| compound | case | functional | remark | Bader charge of the reacting O atom at the transition state [e] | Bader charge of the reacting H atom at the transition state [e] | Bader charge of the reacting Si atom at the transition state [e] | Bader charge of the reacting Cl atom at the transition state [e] |
|---|---|---|---|---|---|---|---|
| amorphous SiO₂ with 4.1 OH/nm² | reaction O-H* + O-Si(SiCl3)Cl2* → (O)2Si(SiCl3)Cl* + HCl (later ligand exchange; following O-H* + Si2Cl6 → O-Si(SiCl3)Cl2* + HCl; the grafted Si is bonded to one O of the surface; SiCl3 = trichlorosilyl), in-plane supercell area 1.45 nm² | r2SCAN+rVV10 | one patch of a glass that a learned potential made | -1.54 | 0.63 | 2.28 | -0.69 |